Simulation summary

Q: What does PET-MAD-S 1.6 (machine-learned potential) give for Ca3W2N6 (No. 139)?
A: The formation enthalpy is -1.14 eV per atom.

Task: estimate the PET-OMat-S (machine-learned potential) result for SrGa2Te4 (No. 66).
Answer: formation enthalpy -0.75 eV per atom

Task: estimate the DFT (PBEsol) result for TiIr2Ge (No. 225).
Answer: formation enthalpy -0.40 eV per atom

Task: estimate the mBEEF result for Y3Ga2SiGe (Cm) (remark: doubtful: it includes the strain energy of another functional's geometry).
Answer: formation enthalpy -0.78 eV per atom

Q: What does r²SCAN+rVV10 give for CsKTl2Se4 (No. 97) (I422 ordering, 33% unlike pairs) (remark: doubtful: it includes the strain energy of another functional's geometry)?
A: The formation enthalpy is -0.80 eV per atom.

Task: estimate the MS0 result for CSe2 (carbon diselenide) (No. 164) (remark: doubtful: it includes the strain energy of another functional's geometry).
Answer: formation enthalpy 1.56 eV per atom

Task: estimate the DFT (PBEsol) result for CrV3P4 (Pm).
Answer: formation enthalpy -0.85 eV per atom

Task: estimate the DFT (PBEsol) result for FeAu5Ag2 (No. 139).
Answer: formation enthalpy 0.04 eV per atom

Task: estimate the PET-OMat-S+D3(BJ) (machine-learned potential) result for SnHfBr6 (C2/m).
Answer: formation enthalpy -1.44 eV per atom

Q: What does optPBE-vdW give for CsVI6 (No. 216)?
A: The formation enthalpy is -0.93 eV per atom.

Task: estimate the SCAN+rVV10 result for TaRh5 (No. 65).
Answer: formation enthalpy -0.43 eV per atom

Task: estimate the DFT (PBEsol) result for Zr2RhNiCu2In2 (P-4m2).
Answer: formation enthalpy -0.42 eV per atom

Task: estimate the rev-vdW-DF2 result for HfSe2 (R-3m).
Answer: formation enthalpy -1.34 eV per atom

Task: estimate the MS-PBEl result for YScAu2Si2 (No. 156).
Answer: formation enthalpy -0.84 eV per atom

Task: estimate the SCAN result for AuSbSe (No. 12) (remark: doubtful: it includes the strain energy of another functional's geometry).
Answer: formation enthalpy -0.14 eV per atom

Q: What does r2SCAN meta-GGA give for SnGeO4 (No. 8)?
A: The formation enthalpy is -1.67 eV per atom.